Calculations on Cs3Au2Cl2Br3 (I4/mmm, no. 139) with rMS-RPBEl yield an average electron effective mass of 0.45 m_e.
Calculations on InGa4AlAs6 (P3m1) with DFT-r2SCAN yield an average electron effective mass of 0.06 m_e.
Calculations on ZrAuAl2 (P4/mmm, no. 123) with DFT-HSE06 yield a formation enthalpy of -0.62 eV/atom.
With vdW-DF-C09, we obtain for InGaAlN3 (P3m1, no. 156) (remark: doubtful) a reciprocal of the direction-averaged inverse hole effective mass of 0.390 m_e.
Calculations on ZnSc2SeTe3 (P1, no. 1) with DFT-r2SCAN yield a calculated lowest direct band-gap energy E_dir of 1.755 eV.
With DFT-PBEsol, we obtain for CoNi3 (I4/mmm, no. 139) a total magnetic moment per atom of 0.88 μB per atom. Experimentally, Co0.25Ni0.75 (alloy, Fm-3m) has a saturation moment per atom of 0.89 μB.
With DFT-HSE06, we obtain for MgRh2O6 (P-31m, no. 162) a C33 of 150.1 GPa, a C44 of 78.86 GPa, a νH of 0.287, a vL (polycrystal) of 6.313 km/s, a polycrystalline transverse sound velocity of 3.448 km/s and a ΘD (elastic) of 523.1 K.
With r²SCAN+rVV10, we obtain for SnMoS4 (Cm, no. 8) (remark: without LO-TO splitting) a highest-frequency Γ mode without LO–TO splitting of 385 cm-1.